Simulation summary

Task: estimate the DFT-LDA result for a neutral C vacancy (V<sub>C</sub>) (site 1 of 5) in 15R-SiC (40-atom cell, Si-rich).
Answer: formation energy E<sub>f</sub> 3.5 eV

Task: estimate the GGA-PBE result for neutral Ge on the Si site (Ge<sub>Si</sub>) (site 2 of 5) in Ge<sub>2</sub>Si<sub>5</sub> (space group C2/m) (42-atom cell, Si-rich).
Answer: formation energy E<sub>f</sub> -0.1 eV

Q: What does GGA-PBEsol give for a neutral H interstitial in GaAlP2 (space group P-4m2) (32-atom cell, from the pure elements)?
A: The formation energy E<sub>f</sub> is 1.8 eV.

Q: What does GGA-PBEsol give for a neutral Zn vacancy in CdZnSSe (space group R3m) (28-atom cell, from the pure elements)?
A: The formation energy E<sub>f</sub> is 3.6 eV.

Q: What does PBE+D3(BJ) give for a neutral Al vacancy (V<sub>Al</sub>) (site 2 of 3) in ordered AuAl<sub>1.25</sub>Ga<sub>0.75</sub> (space group P-43m) (24-atom cell, from the pure elements) (remark: doubtful: it includes the strain energy of another functional's geometry)?
A: The formation energy E<sub>f</sub> is 1.5 eV.

Task: estimate the DFT-LDA result for a neutral Na vacancy (V<sub>Na</sub>) (14-fold site) in NaPt<sub>3</sub>B (space group P6/mmm) (30-atom cell, from the pure elements) (remark: doubtful: it includes the strain energy of another functional's geometry).
Answer: formation energy E<sub>f</sub> 2.1 eV

Q: What does SevenNet-l3i5 (machine-learned potential) give for a neutral Si vacancy (site 2 of 7) in Ge3Si7 (space group Cm) (30-atom cell, Si-rich)?
A: The formation energy E<sub>f</sub> is 1.7 eV.

Task: estimate the MACE-MPA-0 (machine-learned potential) result for a neutral native Sn interstitial (Sn<sub>i</sub>) in α-SnO (32-atom cell, O-rich) (remark: doubtful: it includes the strain energy of another functional's geometry).
Answer: formation energy E<sub>f</sub> 6.3 eV

Task: estimate the GGA-PBEsol result for neutral Ga on the Al site (Ga<sub>Al</sub>) (site 1 of 2) in ordered Ga<sub>0.4</sub>Al<sub>0.6</sub>P (space group Imm2) (30-atom cell, from the pure elements).
Answer: formation energy E<sub>f</sub> 0.3 eV

Q: What does GGA-PBEsol give for neutral Mg on the Au site (Mg<sub>Au</sub>) in CsCl-type AuMg (32-atom cell, Au-rich)?
A: The formation energy E<sub>f</sub> is 2.2 eV.

Q: What does GGA-PBE give for a neutral Cl vacancy (V<sub>Cl</sub>) (3-fold site) in Cs<sub>2</sub>NaCl<sub>3</sub> (space group P-3m1) (24-atom cell, from the pure elements) (remark: doubtful: it includes the strain energy of another functional's geometry)?
A: The formation energy E<sub>f</sub> is 5.0 eV.

Q: What does GGA-PBEsol give for a neutral N vacancy (V<sub>N</sub>) (next to 2 Hf, 3 Ti and 1 Zr) in HfZrTi<sub>2</sub>N<sub>4</sub> (space group C2/m) (32-atom cell, from the pure elements)?
A: The formation energy E<sub>f</sub> is 3.1 eV.

Q: What does GGA-PBEsol give for a neutral Mo vacancy in A15 Mo3Si (space group Pm-3n) (32-atom cell, Mo-rich)?
A: The formation energy E<sub>f</sub> is 2.5 eV.

Q: What does SevenNet-0 (machine-learned potential) give for neutral Ge on the Zr site (Ge<sub>Zr</sub>) (8-fold site) in Zr<sub>3</sub>GeO<sub>8</sub> (space group I-42m) (24-atom cell, from the pure elements)?
A: The formation energy E<sub>f</sub> is 7.6 eV.

Q: What does GGA-PBEsol give for a neutral Ti-on-Ru antisite (next to 2 Nb and 6 Ti) in Ti5NbRu6 (space group I4/mmm) (24-atom cell, from the pure elements)?
A: The formation energy E<sub>f</sub> is 1.0 eV.

Q: What does PET-OMat-S (machine-learned potential) give for a neutral Hg vacancy (V<sub>Hg</sub>) (site 3 of 3) in ordered Hg<sub>0.5</sub>Zn<sub>0.5</sub>S (space group P3m1) (36-atom cell, from the pure elements)?
A: The formation energy E<sub>f</sub> is 2.1 eV.